First-principles data

DFT-r2SCAN gives Ti3VMo (P21/m) a largest atomic moment of 1.64 μB, a magnetisation of 0.00 T, a size of the spin polarisation at Fermi level of 0.00 % and a lead of parallel spins over the best other order of -57 meV per magnetic atom.
r2SCAN+rVV10 predicts that Co₄Ni₃ (P6₃/m) has a largest atomic moment of 1.96 μB, a magnetisation of 1.50 T, a size of the spin polarisation at Fermi level of 62 % and a lead of parallel spins over the best other order of 131 meV per magnetic atom.
r2SCAN+U gives FeIrO4 (I41md) a largest atomic moment of 3.89 μB, a magnetisation of 0.00 T, a size of the spin polarisation at Fermi level of 0.00 % and a lead of parallel spins over the best other order of -44 meV per magnetic atom.
r2SCAN+rVV10 gives Bi₆IO₁₂ (R3̄) (remark: the magnetic order is undecided) a largest atomic moment of 0.11 μB and a magnetisation of 0.04 T.
r2SCANh predicts that CuTi₂O₂(PO₄)₂ (P2₁/c) (remark: the magnetic order is undecided) has a largest atomic moment of 0.75 μB, a magnetisation of 0.07 T and a lead of parallel spins over the best other order of 0.0 meV per magnetic atom.
DFT-r2SCAN gives Bi₂RuO₆ (P4₂/mnm) a largest atomic moment of 1.20 μB, a magnetisation of 0.00 T, a size of the spin polarisation at Fermi level of 0.00 % and a lead of parallel spins over the best other order of -14 meV per magnetic atom.
r2SCAN+U gives Ca2UF8 (I4/mmm) (remark: the magnetic order is undecided) a largest atomic moment of 1.71 μB, a magnetisation of 0.14 T and a lead of parallel spins over the best other order of 0.0 meV per magnetic atom.
DFT-r2SCAN predicts that YTi2O5 (Pmmn) has a largest atomic moment of 0.27 μB, a magnetisation of 0.00 T and a lead of parallel spins over the best other order of -9 meV per magnetic atom.
DFT-r2SCAN gives Ti₃Al₂ (I4/mmm) a largest atomic moment of 0.69 μB, a magnetisation of 0.00 T, a size of the spin polarisation at Fermi level of 0.00 % and a lead of parallel spins over the best other order of -32 meV per magnetic atom.
DFT-r2SCAN predicts that Rb₃PdO₂ (Pnnm) has a largest atomic moment of 0.46 μB, a magnetisation of 0.00 T and a lead of parallel spins over the best other order of -1 meV per magnetic atom.
r2SCAN+rVV10 gives NiV₂Se₄ (C2/m) a largest atomic moment of 1.82 μB, a magnetisation of 0.00 T, a size of the spin polarisation at Fermi level of 0.00 % and a lead of parallel spins over the best other order of -23 meV per magnetic atom.
r2SCAN+U predicts that K₂MnV₂O₇ (P4̄2₁m) has a largest atomic moment of 4.01 μB, a magnetisation of 0.00 T and a lead of parallel spins over the best other order of -1 meV per magnetic atom.
DFT-r2SCAN predicts that C14 VBe2 (P63/mmc) (remark: the magnetic order is undecided) has a largest atomic moment of 0.71 μB, a magnetisation of 0.00 T, a size of the spin polarisation at Fermi level of 0.00 % and a lead of parallel spins over the best other order of 0.0 meV per magnetic atom.
DFT-r2SCAN gives Sr2GaIrO6 (C2/m) (remark: the magnetic order is undecided) a largest atomic moment of 0.76 μB, a magnetisation of 0.00 T, a size of the spin polarisation at Fermi level of 0.00 % and a lead of parallel spins over the best other order of -1 meV per magnetic atom.
DFT-r2SCAN predicts that FeNbO₄ (C2/m) has a largest atomic moment of 3.81 μB, a magnetisation of 0.00 T and a lead of parallel spins over the best other order of -127 meV per magnetic atom.
DFT-r2SCAN gives Li₅Ni₃N₃ (P6̄2m) (remark: the magnetic order is undecided) a largest atomic moment of 0.09 μB, a magnetisation of 0.03 T, a size of the spin polarisation at Fermi level of 2 % and a lead of parallel spins over the best other order of -3 meV per magnetic atom.